Computed values

a-Al₂O₃ (7.2 F/nm²), surface Al atom (bonded to 2 O and F, and to Cl of the adsorbate; 1.6 Å below the adsorbate-free surface's top heavy atom) beside reacted BCl3 (split into BCl2 (on O) and Cl (on Al)), adsorbed at an areal density of 0.90/nm² | HSE06 ΔSCF on r2SCAN+rVV10 geometries (remark: its lab check passed, but had no case like this; one small patch, and a learned potential made the glass; the surface is metastable, as it has a lower form; its calibration, in a metal, may not carry over; other products may be lower) | Al 2p3/2 XPS binding energy referred to the vacuum level of the surface before adsorption and calibrated to a single measured peak: 81.37 eV